compound; symmetry; case; method; remark; surface energy per unit area [J/m2]; experiment
rhombohedral indium titanium nitride (In₂Ti₅N₃); R3̄m, rhombohedral; (011̄2) face; DFT (PBEsol); -; 1.67; -
triclinic cadmium beryllium ruthenium oxide (Cd₁₅Be₈RuO₂₄); P1, triclinic; (111̄) face; r2SCAN meta-GGA; may be polar; 0.92; -
orthorhombic intermetallic ScMg₂ (010) surface; Cmcm, orthorhombic; -; r2SCAN meta-GGA; -; 0.95; -
tetragonal tantalum monophosphide (105) surface; I4₁md, tetragonal; -; r2SCAN meta-GGA; -; 2.57; -
Er2Os; Pnma; (001) surface; r2SCAN meta-GGA; -; 1.19; -
Hf4Cd2O; C2/m; (001) surface; r2SCAN meta-GGA; -; 1.48; -
alpha-tungsten monocarbide (112̄0) surface; -; -; r2SCAN meta-GGA; -; 4.05; WC (P-6m2): mean surface energy 2.8 J/m²
orthorhombic lanthanum nickel silicide (La₃Ni₄Si₄); Immm, orthorhombic; (013) face, nonmagnetic calculation; DFT (PBEsol); -; 1.38; -
orthorhombic CdSiAsP (013) surface; I2₁2₁2₁, orthorhombic; -; r2SCAN+rVV10; -; 0.90; -
hexagonal manganese tin germanide (Mn₁₀Sn₃Ge₃); P6̄2m, hexagonal; (101̄1) face; r2SCAN meta-GGA; -; 0.91; -
orthorhombic erbium cobalt silicide (ErCoSi); Pnma, orthorhombic; (101) face; r2SCAN meta-GGA; -; 1.31; -
monoclinic Mg₃TeSe₂ (221̄) surface; Cc, monoclinic; -; r2SCAN+rVV10; -; 0.69; -
monoclinic Al₂Ge₂O₇ (111̄) surface; C2/c, monoclinic; -; r2SCAN+rVV10; -; 1.26; -
hexagonal yttrium platinum boride (YPt₂B); P6₂22, hexagonal; (202̄1) face; r2SCAN meta-GGA; -; 1.83; -
cubic intermetallic Nb₆PdPt (211) surface; Pm3̄, cubic; -; r2SCAN meta-GGA; -; 2.48; -
monoclinic intermetallic TiNb₂ (311) surface; C2/m, monoclinic; -; r2SCAN meta-GGA; -; 2.06; -
cubic calcium iridium germanide (Ca₃Ir₄Ge₄); I4̄3m, cubic; (411) face; r2SCAN meta-GGA; -; 1.38; -
orthorhombic La₅Ge₃N (110) surface; Pnma, orthorhombic; -; r2SCAN+rVV10; -; 1.07; -
orthorhombic calcium zinc silicide (Ca₂Zn₅Si); Amm2, orthorhombic; (211) face; r2SCAN meta-GGA; -; 0.92; -
triclinic KTe₂F₉ (11̄1) surface; P1̄, triclinic; -; r2SCAN+rVV10; -; 0.29; -
orthorhombic yttrium silicide (Y₅Si₄); Pnma, orthorhombic; (121) face; r2SCAN meta-GGA; -; 1.26; -
Ba3Mo2O8; C2/c; (100) surface; r2SCAN meta-GGA; -; 0.57; -
luzonite-type InGa₃N₄ (111) surface; -; -; r2SCAN meta-GGA; may be polar; 2.06; -
Lu2Ni21B6; Fm-3m; (311) surface, no spin; RPBE; -; 1.94; -
monoclinic InTeS (011) surface; P2₁/c, monoclinic; -; r2SCAN+rVV10; -; 0.44; -
ferroelectric lithium metaniobate (112̄3) surface; R3c, rhombohedral; -; r2SCAN+rVV10; -; 1.40; -
HfGe15Te8Se8; P1; (01-1) surface; r2SCAN meta-GGA; may be polar; 0.17; -
orthorhombic niobium copper silicide (NbCuSi); Pnma, orthorhombic; (013) face; r2SCAN meta-GGA; -; 2.24; -
MgZn2Te3; Imm2; (010) surface; r2SCAN meta-GGA; -; 0.30; -
tetragonal cerium cobalt germanide (CeCo₂Ge₂); I4/mmm, tetragonal; (105) face; r2SCAN meta-GGA; -; 1.37; -
L12 ScPd₃ (100) surface; -; -; r2SCAN meta-GGA; -; 1.79; -
rhombohedral lithium yttrium arsenide (Li₄YAs₂); R3̄m, rhombohedral; (101̄7) face; r2SCAN meta-GGA; -; 0.69; -